Within PET-OMAD-S+D3(BJ) (machine-learned potential), monoclinic C5H6O2 (P21/c) (at 4.5 GPa) is found to have a lowest ω_opt(Γ) (< 0 if imaginary) of 64.31 cm-1. orthorhombic intermetallic Pd6AuCu2Sn3 (Pmmm) (-1.5% biaxial strain in the (010) plane) was studied in GGA-PBEsol, where its lowest ω_opt(Γ) (< 0 if imaginary) equals 58.29 cm-1. Within HSE06+D3(BJ), monoclinic C7H4NiO2S7 (C2/c) (at 2 GPa) is found to have a lowest ω_opt(Γ) (< 0 if imaginary) of 42.41 cm-1. PtVGeSi (P4mm) was studied in GGA-PBEsol, where its lowest ω_opt(Γ) (< 0 if imaginary) equals 127.0 cm-1. Within SevenNet-0 (machine-learned potential), trigonal HgCdSeTe (P3m1) is found to have a lowest ω_opt(Γ) (< 0 if imaginary) of 19.66 cm-1. cubic Ag3SO4F (P-43m) was studied in SevenNet-0 (machine-learned potential), where its lowest ω_opt(Γ) (< 0 if imaginary) equals 30.20 cm-1. Within MACE-MPA-0 (machine-learned potential), tetragonal intermetallic Fe4CuPd2Ni (P4/mmm) is found to have a lowest ω_opt(Γ) (< 0 if imaginary) of 105.1 cm-1. Within GGA-PBEsol, orthorhombic BaGa2Se2Te2 (Cccm) is found to have a lowest ω_opt(Γ) (< 0 if imaginary) of 25.31 cm-1. trigonal intermetallic AgLi2LaBi2 (P-3m1) was studied in optB88-vdW, where its lowest ω_opt(Γ) (< 0 if imaginary) equals 55.01 cm-1. Within CHGNet 0.3.0 (machine-learned potential), trigonal Cu2CoAlO4 (copper cobalt aluminum oxide) (P-3m1) is found to have a lowest ω_opt(Γ) (< 0 if imaginary) of 39.24 cm-1. Within r²SCAN, orthorhombic Sn3GaN (tin gallium nitride) (Cmcm) is found to have a lowest ω_opt(Γ) (< 0 if imaginary) of -241.3 cm-1. cubic SrB6 (strontium hexaboride) (Pm-3m) (-1.5% uniaxial strain along [110]) was studied in GGA-PBEsol, where its lowest ω_opt(Γ) (< 0 if imaginary) equals 150.9 cm-1. Within r²SCAN, rhombohedral GaBN2 (R3m) is found to have a lowest ω_opt(Γ) (< 0 if imaginary) of 268.8 cm-1. Within GGA-PBEsol, tetragonal intermetallic Ca2LiGa3Al4 (P-4m2) is found to have a lowest ω_opt(Γ) (< 0 if imaginary) of 69.27 cm-1. rhombohedral Cd5Mg2S6Se (R3m) was studied in PET-OMat-S+D3(BJ) (machine-learned potential), where its lowest ω_opt(Γ) (< 0 if imaginary) equals 22.85 cm-1. Within GGA-PBEsol, Pd5Al (Pmmn) is found to have a lowest ω_opt(Γ) (< 0 if imaginary) of 39.45 cm-1.